Crystal; System; Functional; Remark; Result
slab model of the orthorhombic Pca21 Hf0.5Zr0.5O2 (001) surface (free-standing, 6 cation layers); polar axis c, Hf and Zr in alternate planes, at +1.5% biaxial strain, with 1 × (OH⁻ added on the positive face and H⁺ added on the negative face) per 27 Å² cell; r2SCAN+rVV10; not checked against measurements; "d_avg(OH–cation) for 2-fold coordination at the negative polar surface 2.20 Å; mean Bader charge on OH bonded to 2 cations at the negative polar face -0.68 e"
a free-standing (111) film of 8 cation layers cut from polar orthorhombic (Pca21) ZrO2; polar axis c, with 1 × (OH⁻ added on the positive face and H⁺ added on the negative face) per 46 Å² cell; r2SCAN+rVV10; not checked against measurements; "avg. OH–cation bond length (CN 2, positive polar face) 2.27 Å; mean atoms-in-molecules (AIM) charge of OH shared by 2 cations on the positively poled face -0.70 e"
a free-standing (001) film of 6 cation layers cut from polar orthorhombic (Pca21) HfO2; polar axis c, with 1 HF taken up on each face per 26 Å² cell, faces named by its polarization as cut; r2SCAN+rVV10; "not checked against measurements; the film left that phase as it relaxed, and what it became depends on the search"; "avg. OH–cation bond length (CN 2, positive polar face) 2.12 Å; mean atoms-in-molecules (AIM) charge of OH shared by 2 cations on the positively poled face -0.65 e"